Formula	System	Functional	Remark	Isotropic component of the ⁶⁹Ga hyperfine coupling tensor [MHz]	Gallium-69 principal hyperfine value of least magnitude [MHz]	Intermediate-magnitude principal value of the ⁶⁹Ga hyperfine tensor [MHz]	Largest-magnitude principal value of the ⁶⁹Ga hyperfine tensor [MHz]
low-density amorphous InGaZnO4 (5.24 g/cm³)	Ga atom (neighbours O at 1.85, 1.86, 1.86 and 1.94 Å; nearest metal Ga at 3.03 Å; 6.12 Å from the defect) at an O vacancy holding one H (charge 0; as H on metal; the missing O was bonded to 2 Ga and 1 Zn; nearest metals Ga at 1.7 Å, Ga at 1.8 Å, Zn at 3.1 Å, Zn at 3.4 Å and In at 3.8 Å)	r²SCAN	not checked against measurements; a learned potential made the glass; this method's Ga and In couplings were 30 to 70% too small in two measured radicals; the isotropic part lacks core polarization; this form is never the stable one in HSE06	41.5	39.4	39.5	45.7
amorphous phase of In-Ga-Zn-O with 1:3:6 cation stoichiometry	Ga atom (neighbours O at 1.83, 1.83 and 1.85 Å; H at 1.69 Å; nearest metal Zn at 3.02 Å; 1.69 Å from the defect) at an O vacancy holding one H (charge 0; as H on metal; the missing O was bonded to 1 Ga and 3 Zn; nearest metals Zn at 1.8 Å, Ga at 1.9 Å, Zn at 2.2 Å, Zn at 2.7 Å and Zn at 3.5 Å)	r²SCAN	not checked against measurements; a learned potential made the glass; it may ionize in a larger cell; this method's Ga and In couplings were 30 to 70% too small in two measured radicals; the isotropic part lacks core polarization; this form is never the stable one in HSE06	278	261	262	312
amorphous phase of In-Ga-Zn-O with 1:4:1 cation stoichiometry	Ga atom (neighbours O at 1.91, 1.92, 1.94, 1.99, 2.11 and 2.26 Å; nearest metal Ga at 3.08 Å; 4.85 Å from the defect) at an O vacancy (charge +1; the missing O was bonded to 1 In, 2 Ga and 1 Zn; nearest metals Ga at 1.7 Å, Zn at 2.0 Å, Ga at 2.3 Å, In at 2.4 Å and Ga at 3.5 Å)	r²SCAN	not checked against measurements; a learned potential made the glass; this method's Ga and In couplings were 30 to 70% too small in two measured radicals; the isotropic part lacks core polarization; this form is never the stable one in HSE06	41.5	40.0	40.3	44.4
amorphous phase of In-Ga-Zn-O with 1:3:2 cation stoichiometry	Ga atom (neighbours O at 1.83, 1.86 and 1.86 Å; nearest metal Ga at 3.11 Å; 1.57 Å from the defect) with the most spin in its sphere at an O vacancy (charge +1; the missing O was bonded to 2 Ga and 1 Zn; nearest metals Ga at 1.6 Å, Zn at 1.9 Å, Ga at 2.5 Å, Ga at 3.0 Å and In at 3.5 Å)	HSE06 on r²SCAN geometries	not checked against measurements; a learned potential made the glass; it may ionize in a larger cell; this method's Ga and In couplings were 30 to 70% too small in two measured radicals; the isotropic part lacks core polarization; this form is never the stable one in HSE06	2773	2701	2702	2917
amorphous form of Ga2O3	Ga atom (neighbours O at 1.84, 1.87 and 1.89 Å; nearest metal Ga at 3.01 Å; 1.67 Å from the defect) with the most spin in its sphere at an O vacancy (charge +1; the missing O was bonded to 3 Ga; nearest metals Ga at 1.7 Å, Ga at 2.1 Å, Ga at 2.4 Å, Ga at 3.2 Å and Ga at 3.4 Å)	HSE06 on r²SCAN geometries	not checked against measurements; a learned potential made the glass; this method's Ga and In couplings were 30 to 70% too small in two measured radicals; the isotropic part lacks core polarization; this form is never the stable one in HSE06	3745	3665	3667	3901
amorphous phase of In-Ga-Zn-O with 3:1:1 cation stoichiometry	Ga atom (neighbours O at 1.86, 1.93, 1.96 and 2.04 Å; nearest metal Zn at 2.90 Å; 1.7 Å from the defect) at an O vacancy (charge +1; the missing O was bonded to 3 In and 1 Ga; nearest metals Ga at 1.7 Å, In at 2.2 Å, In at 2.5 Å, In at 2.9 Å and In at 3.4 Å)	LAK on r²SCAN geometries	not checked against measurements; a learned potential made the glass; the isotropic part lacks core polarization; this form is never the stable one in HSE06	774	730	733	859
amorphous Ga-Zn oxide (Ga:Zn = 5:1)	Ga atom (neighbours O at 1.84, 1.84, 1.86 and 1.88 Å; nearest metal Ga at 3.01 Å; 4.28 Å from the defect) at interstitial H (charge 0; as H on metal; nearest metals Zn at 1.8 Å, Zn at 2.3 Å, Ga at 2.5 Å, Ga at 2.9 Å and Ga at 3.1 Å)	LAK on r²SCAN geometries	a learned potential made the glass; the isotropic part lacks core polarization; this form is never the stable one in HSE06	40.1	37.3	37.5	45.5
amorphous In-Ga oxide (In:Ga = 1:2)	Ga atom (neighbours O at 1.82, 1.88, 1.90 and 1.93 Å; H at 2.04 Å; nearest metal Ga at 2.87 Å; 2.04 Å from the defect) at interstitial H (charge 0; as H on metal; nearest metals Ga at 2.0 Å, Ga at 2.7 Å, Ga at 2.8 Å, Ga at 3.0 Å and Ga at 3.1 Å)	r²SCAN	a learned potential made the glass; this method's Ga and In couplings were 30 to 70% too small in two measured radicals; the isotropic part lacks core polarization; this form is never the stable one in HSE06	-124	-97.0	-136	-138
amorphous Ga-Zn oxide (Ga:Zn = 2:1)	Ga atom (neighbours O at 1.81, 1.81, 1.92 and 1.93 Å; nearest metal Zn at 2.85 Å; 3.94 Å from the defect) at an O vacancy (charge +1; the missing O was bonded to 2 Ga and 1 Zn; nearest metals Zn at 1.6 Å, Ga at 1.7 Å, Ga at 2.7 Å, Ga at 3.2 Å and Ga at 3.5 Å)	r²SCAN	not checked against measurements; a learned potential made the glass; this method's Ga and In couplings were 30 to 70% too small in two measured radicals; the isotropic part lacks core polarization; this form is never the stable one in HSE06	-10.3	-9.8	-10.4	-10.7
amorphous In-Ga mixed oxide with a molar In-to-Ga ratio of 1:1	Ga atom (neighbours O at 1.83, 1.84 and 1.88 Å; H at 1.58 Å; nearest metal Ga at 2.97 Å; 1.58 Å from the defect) at an O vacancy holding one H (charge 0; as H on metal; the missing O was bonded to 2 In and 1 Ga; nearest metals Ga at 1.8 Å, In at 2.3 Å, In at 2.6 Å, In at 3.7 Å and In at 3.7 Å)	LAK on r²SCAN geometries	not checked against measurements; a learned potential made the glass; it may ionize in a larger cell; the isotropic part lacks core polarization; this form is never the stable one in HSE06	198	190	190	215
amorphous In-Ga-Zn oxide (In:Ga:Zn = 1:1:4)	Ga atom (neighbours O at 1.83, 1.85, 1.85 and 1.87 Å; nearest metal In at 2.86 Å; 3.19 Å from the defect) at interstitial H (charge 0; as H on metal; nearest metals Zn at 1.7 Å, Zn at 1.8 Å, Ga at 3.1 Å, Ga at 3.2 Å and Zn at 3.7 Å)	HSE06 on r²SCAN geometries	a learned potential made the glass; the structure isn't a minimum in HSE06; this method's Ga and In couplings were 30 to 70% too small in two measured radicals; the isotropic part lacks core polarization; this form is never the stable one in HSE06	-39.4	-37.2	-40.3	-40.6
amorphous phase of In-Ga-Zn-O with 10:1:1 cation stoichiometry	Ga atom (neighbours O at 1.81, 1.85 and 1.91 Å; nearest metal In at 3.09 Å; 2.0 Å from the defect) with the most spin in its sphere at an O vacancy (charge +1; the missing O was bonded to 2 In and 1 Ga; nearest metals Ga at 2.0 Å, In at 2.3 Å, In at 2.7 Å, Zn at 3.6 Å and Ga at 3.8 Å)	LAK on r²SCAN geometries	not checked against measurements; a learned potential made the glass; the isotropic part lacks core polarization; this form is never the stable one in HSE06	1780	1714	1716	1908
amorphous In-Ga oxide (In:Ga = 3:1)	Ga atom (neighbours O at 1.81, 1.88 and 1.89 Å; nearest metal Ga at 3.29 Å; 1.84 Å from the defect) with the most spin in its sphere at an O vacancy (charge +1; the missing O was bonded to 2 In and 2 Ga; nearest metals Ga at 1.8 Å, Ga at 2.2 Å, In at 2.5 Å, In at 2.6 Å and In at 3.6 Å)	LAK on r²SCAN geometries	not checked against measurements; a learned potential made the glass; it may ionize in a larger cell; the isotropic part lacks core polarization; this form is never the stable one in HSE06	2392	2317	2319	2540
amorphous In-Ga-Zn oxide (In:Ga:Zn = 2:3:1)	Ga atom (neighbours O at 1.82, 1.84 and 1.85 Å; nearest metal In at 2.96 Å; 2.19 Å from the defect) at an O vacancy holding one H (charge 0; as H on metal; the missing O was bonded to 2 In and 2 Ga; nearest metals In at 1.7 Å, Zn at 1.8 Å, Ga at 2.2 Å, Ga at 3.2 Å and Ga at 3.6 Å)	LAK on r²SCAN geometries	not checked against measurements; a learned potential made the glass; it may ionize in a larger cell; the isotropic part lacks core polarization; this form is never the stable one in HSE06	608	558	565	701
amorphous phase of In-Ga-Zn-O with 2:1:1 cation stoichiometry	Ga atom (neighbours O at 1.86, 1.87, 1.96 and 2.08 Å; H at 1.70 Å; nearest metal In at 3.08 Å; 1.7 Å from the defect) at an O vacancy holding two H (charge +1; as two H on metals; the missing O was bonded to 1 In, 1 Ga and 1 Zn; nearest metals Zn at 1.7 Å, Ga at 2.0 Å, In at 2.3 Å, Ga at 2.8 Å and Zn at 3.6 Å)	LAK on r²SCAN geometries	a learned potential made the glass; the structure isn't a minimum in HSE06; the isotropic part lacks core polarization; this form is never the stable one in HSE06	185	161	164	231
amorphous In-Ga-Zn oxide (In:Ga:Zn = 1:2:1)	Ga atom (neighbours O at 1.89, 1.91, 1.91, 1.93 and 2.08 Å; nearest metal Ga at 2.81 Å; 4.93 Å from the defect) at an O vacancy (charge +1; the missing O was bonded to 1 In, 1 Ga and 1 Zn; nearest metals Ga at 1.9 Å, Zn at 2.3 Å, In at 2.5 Å, Ga at 3.2 Å and Zn at 3.2 Å)	r²SCAN	not checked against measurements; a learned potential made the glass; this method's Ga and In couplings were 30 to 70% too small in two measured radicals; the isotropic part lacks core polarization; this form is never the stable one in HSE06	95.0	92.0	92.0	101
amorphous In-Ga oxide (In:Ga = 1:5)	Ga atom (neighbours O at 1.91, 1.92, 1.94, 1.96 and 1.97 Å; nearest metal Ga at 3.15 Å; 4.36 Å from the defect) at an O vacancy (charge +1; the missing O was bonded to 4 Ga; nearest metals Ga at 1.9 Å, Ga at 2.2 Å, Ga at 2.3 Å, Ga at 2.4 Å and Ga at 3.5 Å)	r²SCAN	not checked against measurements; a learned potential made the glass; it may ionize in a larger cell; this method's Ga and In couplings were 30 to 70% too small in two measured radicals; the isotropic part lacks core polarization; this form is never the stable one in HSE06	176	173	173	181
amorphous In-Ga-Zn oxide (In:Ga:Zn = 3:2:1)	Ga atom (neighbours O at 1.84, 1.85, 1.89 and 1.97 Å; nearest metal In at 3.15 Å; 7.52 Å from the defect) at an O vacancy (charge +1; the missing O was bonded to 1 In, 1 Ga and 1 Zn; nearest metals Zn at 2.1 Å, In at 2.4 Å, Ga at 2.4 Å, Ga at 2.6 Å and Zn at 3.2 Å)	LAK on r²SCAN geometries	not checked against measurements; a learned potential made the glass; the isotropic part lacks core polarization; this form is never the stable one in HSE06	61.1	57.3	57.6	68.4
amorphous Ga-Zn mixed oxide with a molar Ga-to-Zn ratio of 1:5	Ga atom (neighbours O at 1.83, 1.86, 1.87 and 1.97 Å; nearest metal Zn at 2.99 Å; 4.58 Å from the defect) at an O vacancy (charge +1; the missing O was bonded to 1 Ga and 2 Zn; nearest metals Ga at 1.8 Å, Zn at 1.8 Å, Zn at 1.8 Å, Zn at 3.1 Å and Zn at 3.4 Å)	LAK on r²SCAN geometries	not checked against measurements; a learned potential made the glass; the isotropic part lacks core polarization; this form is never the stable one in HSE06	92.0	88.0	88.0	101
amorphous Ga-Zn oxide (Ga:Zn = 1:1)	Ga atom (neighbours O at 1.79, 1.85 and 1.87 Å; nearest metal Ga at 2.60 Å; 1.61 Å from the defect) with the most spin in its sphere at an O vacancy (charge +1; the missing O was bonded to 3 Ga; nearest metals Ga at 1.6 Å, Ga at 1.9 Å, Ga at 2.7 Å, Zn at 3.2 Å and Zn at 3.2 Å)	LAK on r²SCAN geometries	not checked against measurements; a learned potential made the glass; the isotropic part lacks core polarization; this form is never the stable one in HSE06	966	893	897	1107
amorphous In-Ga-Zn oxide (In:Ga:Zn = 2:1:2)	Ga atom (neighbours O at 1.79, 1.86, 1.91 and 1.93 Å; nearest metal Zn at 2.88 Å; 3.27 Å from the defect) at interstitial H (charge 0; as H on metal; nearest metals Zn at 1.7 Å, Zn at 2.0 Å, In at 3.1 Å, Ga at 3.1 Å and Zn at 3.3 Å)	HSE06 on r²SCAN geometries	a learned potential made the glass; the structure isn't a minimum in HSE06; this method's Ga and In couplings were 30 to 70% too small in two measured radicals; the isotropic part lacks core polarization; this form is never the stable one in HSE06	-31.3	-30.4	-31.2	-32.3